{"compound": "In3Al2P2N2As", "space_group": "#6", "system": "uniaxial strain ε = +3% along [001]", "method": "HSEsol", "calculated bandgap [eV]": 0.00}